In4Se3S (R3m), +0.5% uniaxial strain along [11-20] / r2SCAN+D3(BJ) / mean ε_trans -0.138 %
ZnCrF6 (R-3, #148), +1.2% uniaxial strain along [0001] / HSE06 / mean ε_trans -0.588 %
MgHfN2 (R-3m, #166), -1% uniaxial strain along [0001] / r2SCAN / mean ε_trans 0.124 %
ordered NaMg0.5Hg0.5F3 (R3, #146), +1% uniaxial strain along [1-100] / r2SCAN / mean ε_trans -0.389 %
Cd3Zn3SeTe5 (P3m1, #156), +1% uniaxial strain along [0001] / HSE06 / mean ε_trans -0.277 %
GaS (R-3m, #166), -0.5% uniaxial strain along [0001] / r2SCAN+D3(BJ) / mean ε_trans 0.044 %
Hf6NiGe2 (P-62m, #189), +0.5% uniaxial strain along [0001] / r2SCAN / mean ε_trans -0.176 %
Ba5Ta4O15 (P-3m1, #164), -1.6% uniaxial strain along [1-100] / HSE06 / mean ε_trans 0.458 %
8H-SiC, +3% uniaxial strain along [1-100] / r2SCAN / mean ε_trans -0.381 %
ordered Sn0.25Ge0.75 (P3m1, #156), -2% uniaxial strain along [11-20] / r2SCAN / mean ε_trans 0.389 %
LuNi2B2C (I4/mmm, #139), +1.5% uniaxial strain along [001] / r2SCAN / mean ε_trans -0.376 %
TaIrRhZn (I-4m2, #119), -0.75% uniaxial strain along [001] / r2SCAN / mean ε_trans 0.309 %